First-principles data

formula, symmetry, theory, conduction-band effective mass [m₀]
LaAgO2, R-3m, DFT (PBE), 0.75